half-Heusler LuAuSn, at 1 gigapascals; DFT (PBE); lowest optical phonon frequency at Γ (imaginary shown as negative): 127.2 cm^-1
rhombohedral ordered Cd₀.₅Zn₀.₅Se (No. 160), (0001)-plane biaxial strain: +3%; Stillinger-Weber (force field); lowest optical phonon frequency at Γ (imaginary shown as negative): 70.54 cm^-1